DFT results

crystal & space group & functional & mean Bader charge (Y) [e] & mean Bader charge (Pd) [e] & mean Bader charge (As) [e] \\
\hline
YPd5As & P4/mmm, tetragonal & r2SCAN & 1.75 & -0.38 & 0.12 \\